Computed values

At the HISS level, a La monovacancy in rhombohedral perovskite LaAlO₃ (net spin 1 μB at charge -2 and 0 μB at charge -3) (remark: from an extrapolated curve; such barriers missed their lab check, and real ones can be far lower) shows an electron capture barrier from Marcus theory (initial charge state -2) of 2.02 eV, a ΔEb for hole capture, q = -3 (classical, from potential energy curves along the configuration coordinate) of 0.00 eV and a Marcus-theory energy barrier to hole capture, initial charge -3 of 0.01 eV. At the CCSD(T)//ωB97X-D3(BJ) level, the gas-phase dissociative electron attachment e⁻ + nacnac → CH3NCCHC(CH3)NCH3⁻ + CH3 (parent molecule: the neutral radical of the N,N'-dimethyl-2,4-pentanediiminato ligand) (remark: not checked against measurements) shows a thermodynamic threshold energy at 0 K of 1.60 eV. According to BEEF-vdW on rescaled rev-vdW-DF2 geometries, subsurface interstitial C under the Si-terminated C49-TiSi2(021) surface (axes a < c < b, 1.2 C atoms/nm², most stable site up to 2.37 Å deep) (remark: the same calculation in rev-vdW-DF2 missed its lab check on pure metals; the real surface would probably be partly covered by its own adatoms) has a C incorporation energy referenced to gaseous CH₄ minus 2 H₂ (negative means exothermic) of 2.33 eV and an energy relative to the C adatom of 0.96 eV. According to DFT (r2SCAN), Be migration by the vacancy mechanism in Nb2N (P-31m) (on Nb's site, paired with a vacancy of Nb) (remark: this method missed its lab check) has an activation energy for diffusion with a frozen-in vacancy concentration of 2.33 eV. According to DFT (r2SCAN), an O atom (bonded to 2 In and 1 Ga; 2.79 Å from the defect) at an O vacancy holding one H (charge +1; as H on metal; the missing O was bonded to 1 In and 2 Ga; nearest metals Ga at 1.7 Å, Ga at 2.1 Å, In at 2.5 Å, Ga at 3.0 Å and Zn at 3.6 Å) in amorphous In-Ga-Zn oxide (In:Ga:Zn = 3:2:1) (remark: such values missed their lab check; a learned potential made the glass) has a ¹⁷O quadrupolar coupling constant C_Q of 5.62 MHz and an EFG asymmetry parameter η of 0.34. At the harmonic transition-state theory on rev-vdW-DF2 level, the reaction Ru(dmbd)(CO)3* + O* → Ru(dmbd)(CO)2* + CO2* on Ru(10-15) precovered with 5.9 O per nm² (1.69 nm² cell, dmbd: 2,3-dimethylbutadiene) (remark: this method missed its lab check on clean surfaces' barriers; the layer rearranges into a higher form than its reference, and a lower one may exist; the search may have missed a lower arrangement of the layer; may be too fast, as any rise to the separated fragments isn't counted) shows a log10 of the forward rate constant in s⁻¹ at 200 °C, per site at unit coverages of 0.6, a log10 of the forward rate constant in s⁻¹ at 300 °C, per site at unit coverages of 2.7 and a log10 of the forward rate constant in s⁻¹ at 400 °C, per site at unit coverages of 4.3. At the DFT-PBEsol level, interstitial In in alpha-quartz GeO2 (P3121) (in the lowest form on its migration path) (remark: a rival form or path lies close; not checked against measurements) shows a relaxation volume (charge state +3, electron reservoir at the VBM) of 7.5 Å^3 and a ΔV_rel (q = +3, EF = EC) of 22.5 Å^3. According to PBEsol ΔSCF on r2SCAN+rVV10 geometries, a C atom (in C9H24HfN3; bonded to 2 H, N and C; one of 3 alike) of the adsorbed product of the step O-H* + Hf(NEtMe)4 → O-Hf(NEtMe)3* + HNEtMe on α-Al₂O₃(0001) with mixed termination after chlorination, 5.1 terminal Cl and 5.1 bridging OH per square nanometre (coverage 0.73 per nm²) (remark: not checked against measurements; the product may have lower forms) has a C 1s core-level shift with respect to C bound to 2 H, N and C in gaseous TEMAH of 1.38 eV. According to G0W0@ωB97X-D3(BJ)//ωB97X-D3(BJ), gaseous SnMe3(acac) (name: (acetylacetonato)trimethyltin) (remark: not checked against measurements) has a BE of occupied level 20 (levels counted from the highest, degeneracies grouped) of 21.6 eV, a BE of occupied level 21 (levels counted from the highest, degeneracies grouped) of 22.2 eV, a BE of occupied level 22 (levels counted from the highest, degeneracies grouped) of 22.6 eV, a BE of occupied level 23 (levels counted from the highest, degeneracies grouped) of 23.9 eV, a BE of occupied level 24 (levels counted from the highest, degeneracies grouped) of 24.6 eV and a BE of occupied level 25 (levels counted from the highest, degeneracies grouped) of 31.3 eV. At the hybrid DFT (HSE06) level, V_O with NH added near the interface of m-HfO₂(001) on a-SiO₂ (0.2 Å into the monoclinic HfO2 from interface 1) (remark: one site in one model) shows a net spin magnetic moment in charge state +1 of 1 μB and a peak single-atom spin from Hirshfeld population analysis, on O, in the +1 charge state of 0.78 μB. According to r2SCAN on HSE06 geometries, La on Hf's site next to W on Hf's site in HfZrO4 (Pc) (polar orthorhombic phase, Hf and Zr in alternate (001) planes, charge -1, spin 1, about C1 symmetry, nucleus: Zr with 7 O at 2.03 to 2.26 Å, 3.45 Å from the atom with the most spin) (remark: hardly checked against measurements for such a metal; the isotropic part is numerically unsure by about 3 MHz; the isotropic part lacks core polarization; in a test radical the isotropic part was over 25% off the all-electron value) has an isotropic hyperfine parameter a for zirconium-91 of -5.36 MHz. At the ωB97M-V/SMD//B3LYP-D4 level, the Si–N bond-breaking reaction of Si(NHSiH₃)(NH₂)₂-NHSiH₃ (a cluster representing silicon nitride) with F⁻ and NH₄⁺ in water (3 further explicit waters, etchant at 1 mol/L, its parts already together, associative path) (remark: this method missed its lab check; probably overstates the barrier, as another protonated group would leave first; ωB97M-V's Si-N barriers are far below those from measured etch rates) shows a gas-phase electronic contribution to ΔG‡ at 25 °C of 89.4 kJ/mol, a continuum solvation contribution to ΔG‡ at 25 °C of -26.1 kJ/mol, a zero-point correction to the Gibbs free energy barrier at 25 °C of -9.7 kJ/mol, a thermal enthalpy term in the activation free energy at 25 °C of -2.9 kJ/mol and a -TΔS term in the Gibbs free energy barrier at 25 °C of 6.8 kJ/mol. According to HSE06+D3(BJ)//r2SCAN+rVV10, a single Nb adatom on 1L-MoSe₂ (remark: the same calculation in r2SCAN+rVV10 missed its lab check on metal adatoms) has an adatom adsorption energy E_ads (gas-phase atom as zero, negative if bound) of -2.434 eV. According to r2SCAN+rVV10, Re6 cluster on freestanding monolayer MoS₂ with one in 16 top S atoms missing (lowest heaped or upright form) has a shortest Re-Re internuclear distance in the cluster of 2.40 Å, a shortest distance to a surface S atom of 2.41 Å, a Σq_Bader over the cluster atoms of 1.25 e, a net spin magnetization of the cluster by Hirshfeld partitioning of 0.0 μB and a binding energy of the cluster to the surface, relative to the free cluster in the same frozen geometry (positive if bound) of 8.57 eV. At the r2SCAN+rVV10//rev-vdW-DF2 level, the reaction Rh(acac)3* → Rh(acac)2* + acac* on Rh(111) precovered with 3.8 CO per nm² (1.57 nm² cell, acac: acetylacetonate) (remark: the same calculation in rev-vdW-DF2 missed its lab check on clean surfaces' barriers; the energy of spin polarization is rev-vdW-DF2's; any barrier to entering the layer is left out; DFT didn't follow the whole path; the slab's lower magnetic state isn't used) shows an Ea,app (from the gas-phase reactant) of -2.54 eV. According to r2SCAN molecular dynamics, one impact of a neutral 25 eV O atom on pristine monoclinic HfO₂(1̄11) (incident along the normal, on a line that passes 0.80 Å from O 1.2 Å below the top and 1.59 Å from Hf 1.2 Å below the top, slab at 0 K, depths below the host's highest atom, negative above it) (remark: one trajectory, not a mean) has a rise in potential energy 0.5 fs into the simulation of -0.08 eV, a rise in potential energy 4.1 fs into the simulation of -0.21 eV, a rise in potential energy 7.7 fs into the simulation of -0.42 eV, a rise in potential energy 11.3 fs into the simulation of -0.49 eV, a rise in potential energy 15 fs into the simulation of -0.25 eV and a rise in potential energy 18.7 fs into the simulation of 6.57 eV. According to B2GP-PLYP-D3(BJ)//ωB97X-D3(BJ), the gas-phase ion-pair formation e⁻ + SiBr(NMe2) → SiBr⁻ + NMe2⁺ (rearranged) + e⁻ (remark: not checked against measurements) has a thermodynamic threshold energy at 0 K of 8.45 eV. At the PBE0-D3(BJ)//ωB97X-D3(BJ) level, the gas-phase ligand exchange GaH2F + BH3 → GaH3 + BH2F (remark: not checked against measurements) shows a ΔH_rxn at 298 K of -50.7 kJ/mol. At the TASK level, an O vacancy near the interface of nitrided SiO2 on 4H-SiC(11-20) (2.6 Å into the amorphous SiO2 from interface 1, at a site bonded to 2 Si) (remark: one site in one model; a metastable level in HSE06; its rebonding leaves an atom further out short of a bond; not converged with the cell's size; a charge may be bound only by the small cell; the same calculation in HSE06 missed its lab check) shows a (+2/+1) charge transition level above the VBM of 4H-SiC of 0.72 eV. At the r2SCAN+rVV10 level, CO₂/bixbyite-Y₂O₃(111) (clean surface) (coverage 0.52 per nm², intact) shows a substrate deformation energy E_def,sub of 0.90 eV, a distortion energy of the adsorbate, E_dist,ads of 2.56 eV, an interaction energy of adsorbate and substrate frozen in their adsorbed geometries of -5.17 eV, a nonlocal dispersion contribution to the adsorption energy of -0.18 eV, a change in vibrational zero-point energy (ZPE) due to adsorption of 0.06 eV and a highest harmonic vibrational frequency of the adsorbate of 1632 cm-1. At the HSE06+D3(BJ)//r2SCAN+rVV10 level, one Ga adatom on adsorbate-free anatase TiO₂(101) (remark: the same calculation in r2SCAN+rVV10 missed its lab check on metal adatoms; the program warned about an electronic state) shows an adatom adsorption energy E_ads (gas-phase atom as zero, negative if bound) of -2.313 eV. At the HSE06 ΔSCF on HSE06+D3(BJ) geometries level, an O atom (bonded to 3 Hf at 1.98 to 2.24 Å; 2.0 Å from the defect's centre; 1.4 Å into the amorphous HfO2 from the interface) at an O vacancy (charge +2; 1.5 Å into the amorphous HfO2 from the interface) in a stack of a-HfO₂ on monolayer WSe₂ (remark: atoms' shifts narrowly missed their lab check; one small model of the interface; includes a wider rearrangement of the stack) shows a ΔBE(O 1s) vs. the interior mean of defect-free amorphous HfO₂ of 0.35 eV. According to binary-encounter-Bethe (BEB) theory on G0W0 levels//ωB97X-D3(BJ), gaseous PH(NMe2) (name: (dimethylamido)hydridophosphorus) (remark: not checked against measurements) has an electron ionization (EI) cross-section peak energy of 68 eV. According to optB86b-vdW, top-layer HfSSe (S-Hf-Se from the bottom) over bottom-layer GaSe, AbbA BcA stacking (sites lettered from the bottom, anions in capitals, strained to a common lattice) (remark: not checked against measurements) has a potential step (top vacuum minus bottom vacuum) of -49.8 mV, an interlayer shear mode frequency in the rigid-layer approximation of 13.5 cm-1 and a wavenumber of the rigid-layer breathing mode of 27.5 cm-1. According to DFT (r2SCAN), an N vacancy with added H and F near the interface of Si3N4 on the polar faces of GaN (1.2 Å into the amorphous Si3N4 from interface 1, the Ga face, (0001), of GaN against Si3N4) (remark: one site in one model; a metastable level in HSE06; the same calculation in HSE06 missed its lab check) has a 0/-1 CTL relative to the GaN VBM of 2.29 eV. At the LAK with a full core hole on r2SCAN geometries level, an O atom (neighbours In at 2.10 Å (which has 5 O), In at 2.20 Å (5 O), In at 2.22 Å (6 O), In at 2.23 Å (6 O)) in glassy In₂O₃ (defect-free, quenched sample 7, 1 eV broadening, energy scale calibrated to ZnO's measured peak) (remark: not checked against measurements; a learned potential made the glass) shows an absolute height of the 1st of 4 peaks in the oxygen K-edge absorption spectrum of 0.85 Mb, an O K-edge XANES peak height (absolute cross section, 2nd of 4 peaks) of 0.95 Mb, a maximum cross-section of the 3rd of 4 peaks in the O K-edge absorption spectrum of 0.47 Mb and an O K-edge XAS intensity at the top of peak 4 of 4 (as a cross section) of 0.38 Mb. According to r2SCAN molecular dynamics, one impact of a neutral 15 eV Ar atom on clean Si(100)-p(2×2) (buckled dimers) + 10.2 Cl/nm² (incident along the normal, aimed at a point 0.1 Å from the highest Si atom, on a line that passes 1.85 Å from Cl 1.0 Å above the top and 0.10 Å from Si at the top, slab at 0 K, depths below the host's highest atom, negative above it) (remark: one trajectory, not a mean) has a projectile kinetic energy Ek at time 70.7 fs of 1.44 eV, a projectile kinetic energy Ek at time 94.7 fs of 1.56 eV and a projectile kinetic energy Ek at time 118.7 fs of 1.54 eV. According to r2SCAN on HSE06 geometries, a pair made of Mg substituting for Zr and Nb substituting for Zr in monoclinic ZrO₂ (P2₁/c) (charge -2, spin 1/2, about C1 symmetry, nucleus: Nb with 7 O at 1.99 to 2.28 Å, part of the defect and with the most spin) has a Voronoi spin population of the atom of 0.718 electrons. At the hybrid DFT (HSE06) level, the H-decorated V_Ga near the SiO₂/polar-face GaN interface (depth 3.3 Å in the GaN, Ga-polar (0001) face against SiO₂, interface 1) (remark: one site in one model; the defect moves or rebonds away from this site; an unsure charge correction; not checked against measurements) shows a H binding energy (positive if bound) relative to interstitial H 4.8 Å into GaN, Fermi level at the GaN VBM of 1.26 eV. According to transition-state theory on r2SCAN+rVV10, the reaction O-WCl4* + BEt3 → O-WEtCl3* + BEt2Cl (ligand swap with a co-reactant; following O-H* + WCl5 → O-WCl4* + HCl; the grafted W is bonded to one O and one OH of the surface) on α-cristobalite SiO2(101) with 4.9 single silanols per nm² (1.63 nm² cell) (remark: not checked against measurements; the reference surface relaxed to a lower form) has a log k (base 10, s⁻¹) referenced to the adsorbed state, T = 100 °C of -1.0, a log k (base 10, s⁻¹) referenced to the adsorbed state, T = 200 °C of 1.8, a log k (base 10, s⁻¹) referenced to the adsorbed state, T = 300 °C of 3.6 and a log k (base 10, s⁻¹) referenced to the adsorbed state, T = 400 °C of 4.9. According to r2SCAN ΔSCF on HSE06 geometries, an O atom (bonded to 3 Al at 1.77 to 1.86 Å; 2.4 Å from the defect's centre; 2.9 Å into the amorphous Al2O3 from the interface) at an O vacancy (charge -2; 5.2 Å into the amorphous Al2O3 from the interface) in a stack of amorphous Al2O3 on amorphous SiO2 (remark: atoms' shifts narrowly missed their lab check; one small model of the interface) has a ΔBE(O 1s) vs. the interior mean of defect-free amorphous Al₂O₃ of -0.24 eV. According to HISS, a pair made of Sc substituting for Al and an Al monovacancy in wurtzite AlN (net spin 3 μB at charge 0 and 2 μB at charge -1) (remark: the spin is unsure) has a configuration coordinate displacement ΔQ for the 0/-1 transition of 1.86 amu^½ Å and a peak atomic displacement for the 0/-1 charge-state pair of 0.17 Å.